With DD-PBE0 on HSE06 geometries, we obtain for Hf-site Ni in baddeleyite-type HfO<sub>2</sub> (charge +1, spin 1/2, about C1 symmetry, nucleus: O with 1 Ni at 1.85 Å and 2 Hf at 2.10 to 2.14 Å, 2.55 Å from the atom with the most spin) (remark: a lower, rearranged state exists; the ground state is unsure) an isotropic ¹⁷O hyperfine constant A<sub>iso</sub> of -8.32 MHz, a ¹⁷O anisotropic HFCC A<sub>aniso</sub> (A∥ = A<sub>iso</sub> + 2A_aniso) of -7.72 MHz, a ¹⁷O C<sub>Q</sub> of -8.24 MHz and an integrated spin magnetization in the atom's Voronoi volume of 0.038 electrons.
Calculations on Ti-site Al in tetragonal SrTiO<sub>3</sub> (charge 0, spin 1/2, about C1 symmetry, nucleus: O with 1 Al at 1.91 Å, 1 Ti at 1.91 Å and 3 Sr at 2.74 to 2.78 Å, 2.62 Å from the atom with the most spin) with DD-PBE0 on HSE06 geometries (remark: this charge is never the stable one; some of the distortion may be the host's own) yield an isotropic ¹⁷O hyperfine constant A<sub>iso</sub> of -9.99 MHz, a ¹⁷O anisotropic HFCC A<sub>aniso</sub> (A∥ = A<sub>iso</sub> + 2A_aniso) of -12.9 MHz and an integrated spin magnetization in the atom's Voronoi volume of 0.076 electrons.